DFT results

- TiN (No. 225), decohesion at a (100) layer of phosphorus atoms substituting for nitrogen, 2.79 P per nm² or 1 per 4 primitive cells of the plane, neutral cell, cut between atomic planes 2.12 Å apart, with Ti and N outermost on both sides: r2SCAN+rVV10 on r2SCAN geometries (remark: not checked against measurements) change in the rigid work of separation per P atom (from the pure crystal's) -1.28 eV, peak traction (in rigid separation, estimated at r2SCAN's peak opening) 29.1 GPa, relative change in the peak traction (from the pure crystal's, estimated at r2SCAN's peak opening) -14.3 %